Calculated properties

Task: estimate the PET-OMat-S (machine-learned potential) result for the Sn_Sb defect in In₄N₂PSb (space group Amm2, orthorhombic) (substitution level 1/4).
Answer: ΔE_sub -0.01 eV

Task: estimate the LAK result for Au substituting for Pd in Rh2PdAl3 (space group P4/mmm) (1 in 4) (remark: doubtful: it includes the strain energy of another functional's geometry).
Answer: ΔE_sub 1.17 eV

Q: What does SevenNet-0 (machine-learned potential) give for the Zr_La defect (9-fold site) in La₄NiGa₃ (space group Pmm2, orthorhombic) (substitution level 1/16) (remark: doubtful: it relaxed to a cell whose proportions differ from the given one's by over 8%)?
A: The ΔE_sub is 0.49 eV.

Q: What does MACE-MPA-0 (machine-learned potential) give for the Bi_Sc defect (site 2 of 2) in Sc₃Hf₂ZrN₆ (space group C2/m, monoclinic) (substitution level 1/12)?
A: The ΔE_sub is 8.17 eV.

Task: estimate the SevenNet-l3i5 (machine-learned potential) result for the Ti_Bi defect in LaBiAl₂O₆ (space group R3, rhombohedral) (substitution level 1/4).
Answer: ΔE_sub -3.04 eV

Q: What does PET-OMAD-S (machine-learned potential) give for the Ga_Si defect in BaAg₂SiSTe₃ (space group Cm, monoclinic) (substitution level 1/4)?
A: The ΔE_sub is -0.25 eV.

Q: What does HSE06 give for the Ge_O defect (5-fold site) in YAlO₃ (space group Pnma, orthorhombic) (substitution level 1/24)?
A: The ΔE_sub is 12.92 eV.

Task: estimate the PET-OMat-S (machine-learned potential) result for the Li_Mg defect (12-fold site) in Mg₈LaZn₄ (space group C2/m, monoclinic) (substitution level 1/16).
Answer: ΔE_sub -0.17 eV